First-principles data

With PBEsol on HSE06 geometries, we obtain for a ruthenium substitutional on titanium (Ru_Ti) in rutile titanium dioxide (charge +2, spin 1, about C2 symmetry, nucleus: Ti with 6 O at 1.89 to 2.13 Å, 3.66 Å from the atom with the most spin, mean of 2 alike) (remark: hardly checked against measurements for such a metal) a ⁴⁷Ti isotropic hyperfine coupling constant of -1.52 MHz and an A_dip(⁴⁷Ti) (A∥ = A_iso + 2A_dip) of -0.28 MHz.